Ti6ON (P-31c); r²SCAN; density 4.82 g/cm³; energy above competing phases 15 meV/atom; cohesive energy 5.77 eV/atom; states at Fermi level 0.71 per eV per atom
Sc4Bi3Se (Cmmm); r²SCAN; density 7.22 g/cm³; energy above competing phases 46 meV/atom; cohesive energy 4.24 eV/atom; states at Fermi level 0.34 per eV per atom
LiV3O8 (P21/m); r²SCAN; density 3.55 g/cm³; energy above competing phases -3 meV/atom; cohesive energy 5.70 eV/atom
ScTi₃N₄ (R3̄m, #166); PBEsol; density 5.25 g/cm³; energy above competing phases 3 meV/atom; states at Fermi level 0.33 per eV per atom
Pd₆S (P2₁/c, #14); r²SCAN; density 10.47 g/cm³; energy above competing phases 24 meV/atom; cohesive energy 4.07 eV/atom; states at Fermi level 0.49 per eV per atom
Ta₅Se₂ (I4/mmm, #139); vdW-DF-cx; density 13.70 g/cm³; energy above competing phases 3 meV/atom; states at Fermi level 0.61 per eV per atom
Ge₂As₂Se₅ (P3̄m1, #164); rev-vdW-DF2; density 5.58 g/cm³; energy above competing phases 8 meV/atom
Sr₄PtCu₃ (Pmm2, #25); PBEsol; density 5.75 g/cm³; energy above competing phases 39 meV/atom; states at Fermi level 0.48 per eV per atom